First-principles data

GGA-PBEsol gives cubic K<sub>2</sub>TaBiO<sub>6</sub> [Fm-3m, #225] a ΔE<sub>f</sub> of -1.94 eV/atom.
PET-MAD-S 1.6 (machine-learned potential) predicts that monoclinic Ge<sub>5</sub>Si<sub>9</sub> [Cm, #8] has a ΔE<sub>f</sub> of 0.00 eV/atom.
GGA-PBEsol predicts that beta-K<sub>2</sub>Hg<sub>3</sub>Ge<sub>2</sub>S<sub>8</sub> has a ΔE<sub>f</sub> of -0.57 eV/atom.
PW91 predicts that monoclinic ordered Hf<sub>0.5</sub>Zr<sub>0.5</sub>O<sub>2</sub> [Pc, #7] has a ΔE<sub>f</sub> of -3.57 eV/atom.